GGA-PBE gives HfO$_3$Zn (R3c) (+2% equibiaxial strain in (11-20)) a cell volume per atom of 12.2 Å3/atom.
GGA-PBEsol gives BaSr2TiMoO8 (R3m) a cell volume per atom of 15.4 Å3/atom.
r2SCAN meta-GGA gives CHfMoN (I-4m2) a DOS near E$_F$ (about ±0.2 eV) of 0.446 states/eV per atom.
Experiment gives Nb5Si3 (I4/mcm) a band gap of 0 eV (metallic, no gap). GGA-PBEsol gives γ-pentaniobium trisilicide a calculated bandgap of 0.00 eV.
DFT-LDA predicts that BaCaW₂O₈ (I4̄, #82) (under an applied pressure of 15 GPa) has an electron band mass of 1.96 m₀.
GGA-PBE gives Co2Cu3 (R-3m) (+1% biaxial strain in the (0001) plane) an out-of-plane strain ε$_⊥$ for the (0001) orientation of -0.608 %.
r2SCAN meta-GGA predicts that SrPbTi2O6 (P4/mmm) (-1% biaxial strain in the (001) plane) has an out-of-plane strain ε$_⊥$ for the (001) orientation of 0.733 %.
Stillinger-Weber (force field) gives SeTeZn$_2$ (P3m1) ([11-20]–[1-100] shear strain: +4.5%) a strain energy E$_s$ of 5.584 meV per atom and a τ of 1.522 GPa.